DFT results

formula	space group	functional	In 5s orbital occupancy per atom	indium 5s band centre (filled states only, Fermi level at zero) [eV]	In 5p orbital occupancy per atom	indium 5p band centre (filled states only, Fermi level at zero) [eV]	Sn 5s orbital occupancy per atom	tin 5s band centre (filled states only, Fermi level at zero) [eV]
intermetallic La$_{2}$Pd$_{4}$InSn	P$\bar{3}$m1	r²SCAN	1.2	-5.98	2.0	-2.60	1.4	-7.79